Calculated properties

We ran r2SCAN on intermetallic Ir12Ni3Ru in Immm and found that its ρ is 19.67 g/cc, its mean NN distance is 2.658 Å, its a-axis lattice constant is 5.357 Å, its unit-cell parameter b is 7.582 Å, its c-axis lattice parameter is 10.74 Å and its avg. distance from Ni to its 12 NNs is 2.680 Å. When intermetallic Au4In4SnBi3 in Pm is calculated with r2SCAN, the ρ is 10.57 g/cc, the mean NN distance is 2.810 Å, the a-axis lattice constant is 7.897 Å, the unit-cell parameter b is 4.527 Å, the c-axis lattice parameter is 9.182 Å and the conventional-cell β is 107.5 °. We ran HSE06 on Sr4Pb4S4TeSe3 in R3m and found that its ρ is 5.892 g/cc, its mean NN distance is 3.027 Å, its a-axis lattice constant is 8.723 Å, its c-axis lattice parameter is 21.45 Å, its avg. distance from Se to its 6 NNs is 3.129 Å and its avg. distance from Te to its 6 NNs is 3.190 Å. We ran PBEsol on Pb8Cd2Te3SSe6 in Pm and found that its ρ is 8.111 g/cc, its mean NN distance is 2.959 Å, its a-axis lattice constant is 7.504 Å, its unit-cell parameter b is 4.308 Å, its c-axis lattice parameter is 17.74 Å and its conventional-cell β is 98.32 °. We ran r2SCAN on intermetallic W3Co2Rh in P-1 and found that its ρ is 15.87 g/cc, its mean NN distance is 2.586 Å, its a-axis lattice constant is 5.103 Å, its unit-cell parameter b is 5.379 Å, its c-axis lattice parameter is 6.853 Å and its avg. distance from Co to its 12 NNs is 2.659 Å. When intermetallic Co5Ir7 in Cmmm is calculated with r2SCAN, the ρ is 17.54 g/cc, the mean NN distance is 2.561 Å, the a-axis lattice constant is 5.278 Å, the unit-cell parameter b is 15.79 Å, the c-axis lattice parameter is 3.726 Å and the avg. distance from Co to its 12 NNs is 2.618 Å. When intermetallic Hf2Al in P63/mmc is calculated with r2SCAN, the ρ is 10.78 g/cc, the mean NN distance is 2.835 Å, the a-axis lattice constant is 4.819 Å, the c-axis lattice parameter is 5.884 Å and the avg. distance from Hf to its 11 NNs is 3.060 Å. Experiment gives Hf2Al (I4/mcm) a density of 10.283 g/cm³ (X-ray). We ran HSE06 on ordered MgS0.8Te0.2 in I4/m and found that its ρ is 3.264 g/cc, its mean NN distance is 2.538 Å, its a-axis lattice constant is 8.440 Å, its c-axis lattice parameter is 5.391 Å and its avg. distance from S to its 6 NNs is 2.651 Å. When CuCdHgGaSe4 in C2 is calculated with r2SCAN, the ρ is 6.234 g/cc, the mean NN distance is 2.494 Å, the avg. distance from Hg to its 4 NNs is 2.671 Å and the avg. distance from Cd to its 4 NNs is 2.648 Å. We ran r2SCAN on intermetallic La12PdAuIn4 in P-62m and found that its ρ is 6.991 g/cc, its mean NN distance is 3.234 Å, its a-axis lattice constant is 9.093 Å, its c-axis lattice parameter is 8.059 Å, its avg. distance from Pd to its 6 NNs is 2.971 Å and its avg. distance from Au to its 6 NNs is 3.144 Å. When In6NSbP2As2 in Cm is calculated with r2SCAN, the ρ is 5.501 g/cc, the mean NN distance is 2.472 Å, the a-axis lattice constant is 15.70 Å, the unit-cell parameter b is 4.156 Å, the c-axis lattice parameter is 9.968 Å and the conventional-cell β is 105.8 °. We ran PBEsol on Y2CoInGa in Cm and found that its ρ is 6.620 g/cc, its mean NN distance is 2.641 Å, its a-axis lattice constant is 11.12 Å, its unit-cell parameter b is 3.733 Å, its c-axis lattice parameter is 11.03 Å and its conventional-cell β is 112.5 °. When the calcium magnesium carbide CaMgC3 in Pmn21 is calculated with HSE06, the ρ is 2.283 g/cc, the mean NN distance is 1.707 Å, the a-axis lattice constant is 3.952 Å, the unit-cell parameter b is 5.729 Å, the c-axis lattice parameter is 6.452 Å and the avg. distance from Mg to its 5 NNs is 2.420 Å. When Mg6BiSbN in F-43m is calculated with r2SCAN, the ρ is 4.566 g/cc, the mean NN distance is 2.389 Å, the a-axis lattice constant is 8.936 Å, the avg. distance from Bi to its 12 NNs is 3.160 Å and the avg. distance from Sb to its 12 NNs is 3.160 Å. When Mg2YSc3Pd6 in I4mm is calculated with r2SCAN, the ρ is 7.069 g/cc, the mean NN distance is 2.818 Å, the a-axis lattice constant is 4.694 Å, the c-axis lattice parameter is 19.42 Å, the avg. distance from Sc to its 14 NNs is 3.048 Å and the avg. distance from Y to its 14 NNs is 3.094 Å. When the zirconium niobium tantalum germanide Zr3Nb2TaGe4 in P2/m is calculated with r2SCAN, the ρ is 8.631 g/cc, the mean NN distance is 2.658 Å, the a-axis lattice constant is 6.995 Å, the unit-cell parameter b is 3.652 Å, the c-axis lattice parameter is 7.012 Å and the conventional-cell β is 90.55 °. When the barium europium titanium oxide Ba3EuTi4O10 in I4/mmm is calculated with PBEsol, the ρ is 6.144 g/cc, the mean NN distance is 2.131 Å, the a-axis lattice constant is 5.560 Å, the c-axis lattice parameter is 16.01 Å, the avg. distance from Ba to its 8 NNs is 2.793 Å and the avg. distance from Eu to its 8 NNs is 2.796 Å. We ran r2SCAN on Sc3Au2Al3Zn in Cm and found that its ρ is 6.902 g/cc, its mean NN distance is 2.663 Å, its a-axis lattice constant is 9.876 Å, its unit-cell parameter b is 4.406 Å, its c-axis lattice parameter is 8.471 Å and its conventional-cell β is 118.2 °. When Cs3RbKNaAs2 in P3m1 is calculated with HSE06, the ρ is 3.450 g/cc, the mean NN distance is 3.548 Å, the a-axis lattice constant is 5.727 Å, the c-axis lattice parameter is 11.79 Å, the avg. distance from Rb to its 11 NNs is 3.813 Å and the avg. distance from Cs to its 11 NNs is 3.872 Å. We ran HSE06 on Li4La3SbO8 in I4mm and found that its ρ is 5.112 g/cc, its mean NN distance is 2.110 Å, its a-axis lattice constant is 4.943 Å, its c-axis lattice parameter is 18.46 Å, its average distance between each La atom and its closest neighbour is 2.136 Å and its average distance between each Sb atom and its closest neighbour is 1.923 Å. When Cu3Au3Ag2In6Sn2 in Fmm2 is calculated with r2SCAN, the ρ is 9.999 g/cc, the mean NN distance is 2.736 Å, the a-axis lattice constant is 7.145 Å, the unit-cell parameter b is 8.694 Å, the c-axis lattice parameter is 20.57 Å and the avg. distance from Au to its 9 NNs is 2.907 Å. We ran r2SCAN on intermetallic LuSc5Ru4Al2 in I4/mmm and found that its ρ is 6.682 g/cc, its mean NN distance is 2.785 Å, its a-axis lattice constant is 4.664 Å, its c-axis lattice parameter is 19.61 Å, its avg. distance from Sc to its 13 NNs is 3.001 Å and its avg. distance from Lu to its 13 NNs is 3.011 Å. We ran PBEsol on Ti2MoWCo6Pt6 in I-42m and found that its ρ is 14.81 g/cc, its mean NN distance is 2.618 Å, its a-axis lattice constant is 5.300 Å, its c-axis lattice parameter is 15.16 Å, its avg. distance from Mo to its 12 NNs is 2.668 Å and its avg. distance from W to its 12 NNs is 2.669 Å. We ran HSE06 on Cu2HgSiS4 in I-42m and found that its ρ is 5.151 g/cc, its mean NN distance is 2.241 Å, its a-axis lattice constant is 5.471 Å, its c-axis lattice parameter is 10.43 Å and its avg. distance from S to its 4 NNs is 2.342 Å. Experimentally, Cu2HgSiS4 (wurtz-stannite, Pmn21) has a density of 5.218 g/cm³ (300 K, X-ray). We ran HSE06 on the potassium sodium platinum arsenide KNaPtAs2 in Cmcm and found that its ρ is 5.390 g/cc, its mean NN distance is 2.747 Å, its a-axis lattice constant is 6.482 Å, its unit-cell parameter b is 12.53 Å, its c-axis lattice parameter is 6.173 Å and its avg. distance from Pt to its 4 NNs is 2.497 Å. We ran r2SCAN on the strontium tantalum niobium oxide Sr4TaNb3O14 in Amm2 and found that its ρ is 5.565 g/cc, its mean NN distance is 2.042 Å, its a-axis lattice constant is 5.712 Å, its unit-cell parameter b is 3.970 Å, its c-axis lattice parameter is 27.21 Å and its avg. distance from Ta to its 6 NNs is 1.990 Å. When intermetallic Fe2PdMnCo5 in Cm is calculated with PBEsol (remark: doubtful), the ρ is 9.496 g/cc, the mean NN distance is 2.437 Å, the a-axis lattice constant is 7.880 Å, the unit-cell parameter b is 3.532 Å, the c-axis lattice parameter is 7.512 Å and the conventional-cell β is 108.3 °. When the platinum arsenide PtAs2 in Pa-3 is calculated with PBEsol, the ρ is 10.70 g/cc, the mean NN distance is 2.451 Å, the a-axis lattice constant is 5.983 Å and the average distance between each As atom and its closest neighbour is 2.428 Å. Experimentally, PtAs2 (Pa-3) has a density of 10.778 g/cm³ (pyrite, 298 K, X-ray diffraction) and a = 5.95 Å (C2 (pyrite type), diffraction). We ran PBEsol on Cu4MnNiGe2S8 in Amm2 and found that its ρ is 4.489 g/cc, its mean NN distance is 2.241 Å, its a-axis lattice constant is 7.437 Å, its unit-cell parameter b is 7.443 Å, its c-axis lattice parameter is 10.28 Å and its avg. distance from Mn to its 4 NNs is 2.339 Å. When IrAlO4 in I41md is calculated with r2SCAN, the ρ is 8.058 g/cc, the mean NN distance is 1.885 Å, the a-axis lattice constant is 6.255 Å, the c-axis lattice parameter is 5.965 Å and the avg. distance from Al to its 6 NNs is 1.897 Å. We ran PBEsol on Rb2Li2ZnCdSe4 in C222 and found that its ρ is 4.523 g/cc, its mean NN distance is 2.736 Å, its a-axis lattice constant is 5.952 Å, its unit-cell parameter b is 14.07 Å, its c-axis lattice parameter is 5.947 Å and its avg. distance from Zn to its 4 NNs is 2.491 Å. We ran PBEsol on MnFeCo3NiPd2 in C2/m and found that its ρ is 9.739 g/cc, its mean NN distance is 2.558 Å, its a-axis lattice constant is 7.266 Å, its unit-cell parameter b is 7.202 Å, its c-axis lattice parameter is 5.143 Å and its conventional-cell β is 134.9 °.